First-principles data

C<sub>7</sub>H<sub>9</sub>CuMo<sub>3</sub>N<sub>5</sub>O<sub>10</sub> (space group P2<sub>1</sub>/m, monoclinic) by r2SCAN+rVV10 => in-plane electron effective mass 8.4 m_0, electron DOS effective mass 7.5 m_0, effective density of states in the conduction band at 300 K 5.2e+20 cm^-3, E(next same-spin CB) − E(lowest CB) 0.70 eV, hole effective mass m<sub>p</sub>* 5.6 m_0, in-plane effective mass of holes 3.7 m_0
MnSbS<sub>2</sub>Cl (space group C2/m, monoclinic) by r2SCAN meta-GGA => in-plane electron effective mass 0.37 m_0, electron DOS effective mass 1.0 m_0, effective density of states in the conduction band at 300 K 2.6e+19 cm^-3, E(next same-spin CB) − E(lowest CB) 0.29 eV, hole effective mass m<sub>p</sub>* 0.84 m_0, in-plane effective mass of holes 1.2 m_0
SrSnBr<sub>4</sub> (strontium tin bromide) (space group P2/m, monoclinic) by r2SCAN+rVV10 => in-plane electron effective mass 0.54 m_0, electron DOS effective mass 2.0 m_0, effective density of states in the conduction band at 300 K 7e+19 cm^-3, energy difference between the first and second conduction bands 0.85 eV, hole effective mass m<sub>p</sub>* 1.3 m_0, in-plane effective mass of holes 1.1 m_0
C₄H₅DyN₂O₇S (space group P2₁/c) by r2SCAN+rVV10 => in-plane electron effective mass 13 m_0, electron DOS effective mass 8.1 m_0, effective density of states in the conduction band at 300 K 5.7e+20 cm^-3, energy difference between the first and second conduction bands 0.00 eV, hole effective mass m<sub>p</sub>* 2.4 m_0, in-plane effective mass of holes 1.6 m_0
ordered SnTe<sub>0.25</sub>Se<sub>0.75</sub> (space group Pm, monoclinic) by r2SCAN+rVV10 => in-plane electron effective mass 0.22 m_0, electron DOS effective mass 0.62 m_0, effective density of states in the conduction band at 300 K 1.2e+19 cm^-3, energy difference between the first and second conduction bands 0.18 eV, hole effective mass m<sub>p</sub>* 0.48 m_0, in-plane effective mass of holes 0.33 m_0
CoO<sub>2</sub> (cobalt oxide) (space group C2/m, monoclinic) by r2SCAN+U+rVV10 => in-plane electron effective mass 2.8 m_0, electron DOS effective mass 8.4 m_0, effective density of states in the conduction band at 300 K 6.1e+20 cm^-3, E(next same-spin CB) − E(lowest CB) 0.86 eV, hole effective mass m<sub>p</sub>* 2.0 m_0, in-plane effective mass of holes 2.3 m_0
HgSnCl<sub>4</sub> (mercury tin chloride) (space group C2/c, monoclinic) by r2SCAN+rVV10 => in-plane electron effective mass 0.60 m_0, electron DOS effective mass 1.6 m_0, effective density of states in the conduction band at 300 K 5.1e+19 cm^-3, energy difference between the first and second conduction bands 0.59 eV, hole effective mass m<sub>p</sub>* 4.2 m_0, in-plane effective mass of holes 3.6 m_0
MgCd<sub>2</sub>Br<sub>6</sub> (magnesium cadmium bromide) (space group C2/m, monoclinic) by r2SCAN+rVV10 => in-plane electron effective mass 0.33 m_0, electron DOS effective mass 0.33 m_0, effective density of states in the conduction band at 300 K 4.8e+18 cm^-3, energy difference between the first and second conduction bands 0.77 eV, hole effective mass m<sub>p</sub>* 1.6 m_0, in-plane effective mass of holes 1.9 m_0
GeH<sub>2</sub>I<sub>2</sub> (space group C2/m, monoclinic) by r2SCAN+rVV10 => in-plane electron effective mass 0.26 m_0, electron DOS effective mass 0.59 m_0, effective density of states in the conduction band at 300 K 1.1e+19 cm^-3, energy difference between the first and second conduction bands 0.37 eV, hole effective mass m<sub>p</sub>* 1.3 m_0, in-plane effective mass of holes 0.89 m_0
C8H12CuN4O6V2 (space group P21/c) by r2SCAN+rVV10 => in-plane electron effective mass 46 m_0, electron DOS effective mass 16 m_0, effective density of states in the conduction band at 300 K 1.6e+21 cm^-3, E(next same-spin CB) − E(lowest CB) 0.00 eV, absolute energy difference between the majority- and minority-spin conduction band edges 0.18 eV, valence-band density-of-states effective mass 12 m_0
IrF<sub>4</sub> (iridium fluoride) (space group Cmce, orthorhombic) by r2SCAN+rVV10 => in-plane electron effective mass 11 m_0, electron DOS effective mass 5.9 m_0, effective density of states in the conduction band at 300 K 3.6e+20 cm^-3, E(next same-spin CB) − E(lowest CB) 0.02 eV, absolute energy difference between the majority- and minority-spin conduction band edges 0.69 eV, hole effective mass m<sub>p</sub>* 10 m_0
NaH<sub>2</sub>I (space group Pmmn, orthorhombic) by r2SCAN+rVV10 => in-plane electron effective mass 0.33 m_0, electron DOS effective mass 0.40 m_0, effective density of states in the conduction band at 300 K 6.2e+18 cm^-3, energy difference between the first and second conduction bands 0.81 eV, hole effective mass m<sub>p</sub>* 1.4 m_0, in-plane effective mass of holes 0.92 m_0